1. initially bare Au(111), after adsorbing 20.6 Cl per nm², removal of one surface atom as AuCl2(g), 0.87 nm² cell: r2SCAN+rVV10 (remark: not checked against measurements; a lower structure may exist; a rebuilt layer, which a real surface needn't reach; an upper bound) removal energy of the most easily removed site found, with surface species providing any ligands 2.04 eV
2. GaN(10-10), with one OH on each top Ga and one H on each top N, after adsorbing 4.1 HCl per nm², removal of one surface atom as NH3(g), 0.99 nm² cell: RPBE//r2SCAN+rVV10 (remark: not checked against measurements; a rebuilt layer, which a real surface needn't reach; an upper bound) removal energy of the most easily removed site found, with surface species providing any ligands 0.86 eV
3. Ge(111), H-capped at every top Ge atom, with Cl in place of 0.8 H per nm², removal of one surface atom as GeCl(g), 1.25 nm^2 surface supercell: r2SCAN+rVV10 (remark: not checked against measurements; an upper bound) removal energy of the most easily removed site found, with surface species providing any ligands 5.02 eV
4. initially bare anatase TiO2(001), after adsorbing 7.0 HBr per nm², removal of one surface atom as H2O(g), 1.28 nm² cell: r2SCAN+rVV10 (remark: not checked against measurements; a rebuilt layer, which a real surface needn't reach; an upper bound; the starting surface has a lower form) removal energy of the most easily removed site found, with surface species providing any ligands 1.18 eV